First-principles data

hybrid DFT (HSE06) run on GaN, Ru_Ga center, charge -1, spin 2, about Cs symmetry, nucleus: Ga with 4 N at 1.90 to 1.97 Å, 3.16 Å from the atom with the most spin, mean of 2 alike (remark: the ground state is unsure; the isotropic part lacks core polarization) finished: Fermi contact term for ⁶⁹Ga = 7.97 MHz, anisotropic part (A∥ − a_iso)/2 of the ⁶⁹Ga hyperfine interaction = 0.68 MHz
PBEsol on HSE06 geometries run on beta-Ga2O3 (C2/m), Zn on Ga's site next to interstitial Li, charge +2, spin 1, on the Ga site with 4 O at a mean 1.84 Å, about Cs symmetry, nucleus: Ga with 6 O at 1.92 to 2.06 Å, 2.02 Å from the atom with the most spin, mean of 2 alike (remark: the isotropic part lacks core polarization) finished: Fermi contact term for ⁶⁹Ga = -27.9 MHz, anisotropic part (A∥ − a_iso)/2 of the ⁶⁹Ga hyperfine interaction = 0.20 MHz